DFT results

[r2SCAN+rVV10] InBi [#216]: formation energy from the elements = -0.04 eV atom⁻¹
[PBEsol] Ta₄O [#12]: formation energy from the elements = -0.75 eV atom⁻¹
[r2SCAN] ZrNb₂Pb [#131]: formation energy from the elements = -0.01 eV atom⁻¹
[r2SCAN] ScTiB₄ [#47]: formation energy from the elements = -1.00 eV atom⁻¹